According to r²SCAN+rVV10, the reaction O-H* + Ti(OiPr)4 → O-Ti(OiPr)3* + iPrOH (first ligand exchange) on hydroxylated m-ZrO$_2$ (($\bar{1}$11)) with surface densities of 2.3 terminal OH, 2.3 bridging OH and 2.3 H$_2$O per nm² (surface supercell of 1.33 nm²) has a transition-state interatomic distance of the H–O bond made in the reaction of 1.16 Å, a transition-state interatomic distance of the Ti–O bond made in the reaction of 1.99 Å, a TS bond length of the O–H bond that is cleaved of 1.29 Å, a TS bond length of the Ti–O bond that is cleaved of 2.32 Å and a lower bound on the imaginary vibrational wavenumber of the transition state of 724 cm^-1.